[PBEsol] α-quartz SiO2(0001) with 9.7 geminal silanols per nm², band of the antisymmetric deformation of CH3 bonded to Si (6 modes per cell) at the reacting site after the step O-H* + SiMe3(NMe2) → O-SiMe3* + HNMe2, 1.4 nm² cell (remark: such values missed their lab check in r2SCAN+rVV10; the product may have lower forms): harmonic wavenumber (intensity-weighted mean) = 1391 cm-1
[rev-vdW-DF2] clean (2 × 1) Si(001) surface, band of the Si-H stretch of SiH3 bonded to C (the higher in wavenumber of 2 such; one mode per cell) at the reacting site after the step SiH4(g) → SiH3* + H* (at the two atoms of one dimer (bare Si and bare C)), 2.4 nm² cell (remark: another conformer than in r2SCAN+rVV10; the product may have lower forms): harmonic wavenumber = 2145 cm-1